Simulation summary

formula & system & theory & remark & result \\
\hline
SOCl$_2$ on am-SiO$_2$ with a surface OH concentration of 4.1×10¹⁴ cm⁻² & non-dissociative adsorption, θ = 0.69 nm⁻² & ωB97M-V//r2SCAN+rVV10 & the same calculation in r2SCAN+rVV10 missed its lab check; one small patch, and a learned potential made the glass; the surface is metastable, as it has a lower form & adsorbate binding energy E$_b$ (more negative = stronger binding) -0.76 eV \\
TiCl$_4$ on the bare (0001) facet of hexagonal La$_2$O$_3$ & non-dissociative adsorption, θ = 0.83 nm⁻² & RPA@PBEsol//r2SCAN+rVV10 & not checked against measurements & adsorbate binding energy E$_b$ (more negative = stronger binding) -2.63 eV \\
adsorbed CH$_2$ on β-Si$_3$N$_4$(0001) with surface densities of 6.0 nm⁻² NH$_2$ and 6.0 nm⁻² NH & non-dissociative adsorption, θ = 0.67 nm⁻² & HSE06-D3//r2SCAN+rVV10 & not checked against measurements; at best metastable, as a reacted form is lower in r2SCAN+rVV10 & adsorbate binding energy E$_b$ (more negative = stronger binding) -1.80 eV \\
CH$_2$CHCCH(ads) on Mo(321) & - & rev-vdW-DF2 & this method missed its lab check & adsorption energy ΔE$_{ads}$ (exothermic negative) -5.03 eV; formation energy relative to CH$_4$(g) and H$_2$(g) 1.87 eV \\
Hf(OMe)4 adsorbed on W(110), with half a layer of O in threefold hollows (2×1) & non-dissociative adsorption, θ = 0.88 nm⁻² & vdW-DF2 & not checked against measurements; counts from the monomer, though the vapour can be largely dimers & adsorbate binding energy E$_b$ (more negative = stronger binding) -1.64 eV \\
H$_2$ on θ-TaN(0001) with a full NH layer in place of the next N layer & non-dissociative adsorption, θ = 1.12 nm⁻² & vdW-DF2 & not checked against measurements; an idealized termination & adsorbate binding energy E$_b$ (more negative = stronger binding) -0.07 eV \\
acetylacetone (enol) adsorbed on GaN(0001), with OH on three in four of the top Ga atoms and H2O on the rest & non-dissociative adsorption, θ = 0.95 nm⁻² & ωB97M-V//r2SCAN+rVV10 & not checked against measurements; the slab has an unscreened polarization field; the surface is metastable, as it has a lower form & adsorbate binding energy E$_b$ (more negative = stronger binding) -0.72 eV \\
Al(C$_2$H$_5$)$_3$ adsorbed on Al-terminated Al$_3$Ti(110) precovered with 6.4 I per nm² & supercell area of 1.4 nm² & r2SCAN+rVV10//rev-vdW-DF2 & the same calculation in rev-vdW-DF2 missed its lab check on clean surfaces & adsorption energy ΔE$_{ads}$ (exothermic negative) -0.81 eV \\
HI on Si-terminated tetragonal MoSi$_2$(112) at an initial Si adatom coverage of 7.3 × 10¹⁴ cm⁻² & supercell area of 1.24 nm² & optB88-vdW//rev-vdW-DF2 & the same calculation in rev-vdW-DF2 missed its lab check on clean surfaces; an adsorbed state may be short-lived; the search may have missed a lower arrangement of the layer & adsorption energy ΔE$_{ads}$ (exothermic negative) -0.51 eV \\
RuCp2 adsorbed on Ru(0001), with a full layer of H in fcc hollows & non-dissociative adsorption, θ = 0.99 nm⁻² & RPA@PBEsol//r2SCAN+rVV10 & not checked against measurements & adsorbate binding energy E$_b$ (more negative = stronger binding) -0.47 eV \\
MoCl5 adsorbed on amorphous HfO2 with 6.7 OH per nm² & coverage 0.84 per nm², intact & ωB97M-V//r2SCAN+rVV10 & not checked against measurements; one small patch, and a learned potential made the glass; a bond of the surface opens & adsorbate binding energy E$_b$ (more negative = stronger binding) -3.00 eV \\
Al(CH3CH(CH2)CH3)3 adsorbed on Al-terminated θ-CuAl2(001) precovered with 2.7 CH3CH(CH2)CH3 per nm² & supercell area of 1.83 nm² & optB88-vdW//rev-vdW-DF2 & the same calculation in rev-vdW-DF2 missed its lab check on clean surfaces; the layer rearranges into a higher form than its reference, and a lower one may exist; it may split as it lands; the search may have missed a lower arrangement of the layer & adsorption energy ΔE$_{ads}$ (exothermic negative) -1.56 eV \\
adsorption system of SiH$_3$(OH) on hydroxylated Al$_2$O$_3$(0001) (α phase), 15.3 bridging OH nm^-2 & non-dissociative adsorption, θ = 0.73 nm⁻² & HSE06-D3//r2SCAN+rVV10 & not checked against measurements & adsorbate binding energy E$_b$ (more negative = stronger binding) -0.88 eV \\
SiH$_3$(NiPr$_2$) adsorption on Ge(100)-2×1 with a single Cl on each atom of every dimer & non-dissociative adsorption, θ = 0.78 nm⁻² & RPBE-D3//r2SCAN+rVV10 & not checked against measurements; at best metastable, as a reacted form is lower in r2SCAN+rVV10 & adsorbate binding energy E$_b$ (more negative = stronger binding) -0.39 eV \\
C$_2$H$_6$(ads) on Pt(111) & - & rev-vdW-DF2 & this method missed its lab check & adsorption energy ΔE$_{ads}$ (exothermic negative) -0.29 eV; formation energy relative to CH$_4$(g) and H$_2$(g) 0.42 eV \\
H$_2$S adsorbed on the clean GaP(110) surface & non-dissociative adsorption, θ = 0.80 nm⁻² & ωB97M-V//r2SCAN+rVV10 & the same calculation in r2SCAN+rVV10 missed its lab check & adsorbate binding energy E$_b$ (more negative = stronger binding) -0.81 eV \\